Computed values

MgPd₅Au₂ in Pbam, no. 55 by r²SCAN => average Bader volume of Mg 5.4 Å^3, average Bader volume of Pd 16.4 Å^3, average Bader volume of Au 18.9 Å^3
Sr2P6O17 in P21 by r²SCAN => average Bader volume of Sr 17.3 Å^3, average Bader volume of P 2.9 Å^3, average Bader volume of O 16.4 Å^3
K₂NaSnAs₂ in Ibam, no. 72 by r2SCAN+rVV10 => average Bader volume of K 24.5 Å^3, average Bader volume of Na 10.1 Å^3, average Bader volume of Sn 26.2 Å^3, average Bader volume of As 46.5 Å^3
Ni₂₁InB₂₀ in Pm3̄m, no. 221 by r²SCAN => average Bader volume of Ni 10.0 Å^3, average Bader volume of In 18.5 Å^3, average Bader volume of B 6.6 Å^3
K4BeAs2 in R-3m by r2SCAN+rVV10 => average Bader volume of K 25.5 Å^3, average Bader volume of Be 5.0 Å^3, average Bader volume of As 61.1 Å^3
Mn₇AuN₂ in P4/mmm, no. 123 by r²SCAN => average Bader volume of Mn 12.1 Å^3, average Bader volume of Au 23.4 Å^3, average Bader volume of N 9.8 Å^3
Cu₄PtO₅ in P2/m, no. 10 by r2SCAN+U => average Bader volume of Cu 10.8 Å^3, average Bader volume of Pt 15.8 Å^3, average Bader volume of O 10.7 Å^3
HfTi₅Zn₄ in P4/mmm, no. 123 by r²SCAN => average Bader volume of Hf 22.6 Å^3, average Bader volume of Ti 12.9 Å^3, average Bader volume of Zn 18.7 Å^3